Calculated properties

4-layer MoS<sub>2</sub> with AbA BaB AbA BaB stacking, atomic planes listed from the bottom, A/B/C for anions and a/b/c for cations | HSE06 on r²SCAN+rVV10 geometries (remark: not checked against measurements) | calculated E<sub>gap</sub>: 1.58 eV
α-Al2O3 (R-3c), Ge on Al's site | DFT (r2SCAN) | N<sub>unpaired</sub> (q = +1): 0.0 | N<sub>unpaired</sub> (q = -1): 0.0 | N<sub>unpaired</sub> (q = -2): 1 | N<sub>unpaired</sub> (q = -3): 0.0 | Ge local moment for q = -2 (PAW sphere): 0.40 Bohr magnetons
Br⁻ formation from gas-phase MoBr<sub>3</sub>⁻ by neutral loss of MoBr<sub>2</sub> | ωB97M-V//ωB97X-D3(BJ) (remark: not checked against measurements) | ΔE of dissociation at 0 K: 2.74 eV
the reaction 6 RuSi(s) + Si3H8(g) → 3 Ru2Si3(s) + 4 H2(g) | r²SCAN+rVV10//rev-vdW-DF2 (remark: not checked against measurements) | E<sub>elec</sub>(products) − E<sub>elec</sub>(reactants): -2.20 eV | reaction free energy at 200 °C with each gas at 1 bar: -3.56 eV | reaction free energy at 300 °C with each gas at 1 bar: -3.81 eV | reaction free energy at 400 °C with each gas at 1 bar: -4.07 eV
clean (110) surface of molybdenum, reaction [C4H10O3P]* + Mo(cht)(CO)3 → [C4H10O3P]Mo(cht)(CO)2* + CO (Mo(cht)(CO)3 = tricarbonyl(cycloheptatriene)molybdenum) at a full inhibitor layer of butylphosphonic acid (bound by BuPO3H2 → PC4H10O3* + ½ H2; 5.9 per nm²), less one molecule per cell,, lateral cell area 1.54 nm², under 10 Pa of gas | transition-state theory on optB88-vdW//r²SCAN+rVV10 (remark: not checked against measurements; a structure isn't fully relaxed; from a constrained structure, not a true saddle; the reference layer relaxed to a lower form; with estimated vibrations) | Arrhenius parameter E<sub>a</sub> for the rate constant from the adsorbed state at 250 °C: 4.69 eV | base-10 logarithm of the unimolecular rate constant from the adsorbed state in s⁻¹ at 250 °C: -35.5 | log10 of the reactive uptake coefficient at 250 °C: -47.3
amorphous Ga-Zn oxide (Ga:Zn = 1:1), O atom (bonded to 1 Ga and 2 Zn; 2.52 Å from the defect) at an O vacancy holding one H (charge +1; as H on metal; the missing O was bonded to 2 Ga and 1 Zn; nearest metals Zn at 1.9 Å, Ga at 2.1 Å, Ga at 2.2 Å, Ga at 3.2 Å and Zn at 3.2 Å) | DFT (r2SCAN) (remark: such values missed their lab check; a learned potential made the glass) | ¹⁷O NMR quadrupolar coupling parameter C_Q: 4.78 MHz | η<sub>Q</sub>: 0.63
midpoint geometry between the AbA-BcB and AbA-CaC stacking orders of R-type bilayer WSe<sub>2</sub>, under +2% biaxial strain, stacking listed bottom to top, anions in uppercase | DFT (LDA) (remark: not checked against measurements) | total energy relative to the AbA BcB configuration: 20.49 meV per unit cell | interlayer separation measured between the facing planes of atoms: 3.183 Å
lone Ti atom on a substrate-free h-BN monolayer with a four-atom hole left by taking out one B and its three nearest neighbours | r²SCAN+rVV10 (remark: this method missed its lab check; the top is a crossing of two electronic states) | E<sub>TS</sub> − E<sub>free</sub> atom for penetration through the sheet: -2.70 eV | energy relative to bulk Ti at the transition state for passing through: 2.18 eV | transition-state energy for passing through the sheet, relative to an adatom on the pristine sheet: -1.86 eV